Calculated properties

formula; space group; system; method; d(Pt–Al) of the most stretched bond at tensile strain ε = 12.5% [Å]; d(Pt–Al) of the most stretched bond at tensile strain ε = 15% [Å]
Al2 Pt1; #225; fluorite structure, uniaxial tension along [111], all other stress components relaxed; r2SCAN meta-GGA; 2.734; 2.783